Simulation summary

Formula  Symmetry  Case  Functional  Remark  Result
ScCr$_2$Te$_4$ (scandium chromium telluride)  C2/m, #12  (001) facet, thickness t = 6.1 Å  DFT-LDA  -  DOS within ~0.2 eV of E$_F$ 1.088 states/eV per atom; near-E$_F$ spin polarization -5.08 %; highest spin moment of any atom 0.676 μB
TaNiGe (tantalum nickel germanide)  P$\bar{6}$2m, #189  neutral Ge-site vacancy (next to 3 Ni and 6 Ta), relative to the pure elements, supercell of 27 atoms  r²SCAN  -  formation energy E$_f$ 2.2 eV
Ba2MgAu  R3m  (11-20) surface, 19.0 Å film  HISS  -  work function 2.7 eV
Sb2STe2  Cm  Se substituting for S (3-fold site), 1 in 6  DFT-LDA  doubtful: it includes the strain energy of another functional's geometry  substitution energy 0.0 eV